Task: estimate the r2SCAN molecular dynamics result for the recoil ejection of O from the surface of initially bare cubic TaN(100), then modified (added O: 7.8 per nm²) (11.1 eV primary knock-on atom O in the topmost position, 2 O–Ta bonds to the slab, directed along the normal toward vacuum, 0.77 nm² cell, 0 K, one simulation).
Answer: atomic-sphere-projected spin magnetic moment of the oxygen at 54.72 fs into the trajectory 1.25 Bohr magnetons